[SevenNet-l3i5 (machine-learned potential)] ScHfTi2Sb2 in I4mm, tetragonal: formation enthalpy = -0.6 eV/atom
[DFT (r2SCAN)] Pb4Zn3SnSe4Te4 in C2/m, monoclinic: formation enthalpy = -0.4 eV/atom
[DFT-PBEsol] Zr2S3 in C2/m: formation enthalpy = -1.8 eV/atom
[TM] NbS2 in R3m (remark: doubtful: it includes the strain energy of another functional's geometry): formation enthalpy = -1.2 eV/atom [measured: NbS2 (phase not stated): formation enthalpy -356 kJ/mol (298.15 K)]
[DFT (r2SCAN)] V4Co5 in I4/mmm, tetragonal: formation enthalpy = 0.0 eV/atom
[DFT (r2SCAN)] Cu2Pd4AuSn in Amm2, orthorhombic: formation enthalpy = -0.3 eV/atom
[DFT (r2SCAN)] Ir3RhAl4 in I4/mmm, tetragonal: formation enthalpy = -1.1 eV/atom
[hybrid DFT (HSE06)] Ti2NbAl3 in Cmmm (remark: doubtful: it includes the strain energy of another functional's geometry): formation enthalpy = -0.4 eV/atom
[vdW-DF-cx] HgZn7S7Te in Pm (remark: doubtful: it includes the strain energy of another functional's geometry): formation enthalpy = -0.7 eV/atom
[PET-OMat-S (machine-learned potential)] Cs2PtIClBr2 in Pm, monoclinic: formation enthalpy = -1.3 eV/atom
[MACE-MPA-0+D3(BJ) (machine-learned potential)] NaAgAl2Se4 in I-4, tetragonal: formation enthalpy = -0.8 eV/atom
[HSE06+D3(BJ)] Hf4S7Se in Cm, monoclinic (remark: doubtful: it includes the strain energy of another functional's geometry): formation enthalpy = -1.8 eV/atom
[MS0] HfTaS2Se2 in C2/m, monoclinic (remark: doubtful: it includes the strain energy of another functional's geometry): formation enthalpy = -1.1 eV/atom
[mBEEF] NaBaAgSnSe4 in I-4, tetragonal (remark: doubtful: it includes the strain energy of another functional's geometry): formation enthalpy = -1.0 eV/atom
[PET-OMat-S (machine-learned potential)] Pd4SeS7 in P3m1 (remark: doubtful: it includes the strain energy of another functional's geometry): formation enthalpy = -0.2 eV/atom
[r2SCAN+D3(BJ)] Ti3Sn in Cmcm, orthorhombic: formation enthalpy = -0.4 eV/atom